the reaction HCHO* → HCO* + H* on Ru(0001) precovered with 1.3 dmpd per nm², 1.59 nm² cell, dmpd: 2,4-dimethylpentadienyl
functional: optB88-vdW//rev-vdW-DF2
remark: the same calculation in rev-vdW-DF2 missed its lab check on clean surfaces' barriers; the clean surface's cell may differ in width
E_TS(covered) − E_TS(clean), both relative to the gas phase: 0.08 eV